Simulation summary

Calculations on Na2Li [P-3m1] with PET-MAD-S 1.6 (machine-learned potential) yield a ΔE_mix vs. Im3̄m Li and Im3̄m Na of 37.73 meV/atom.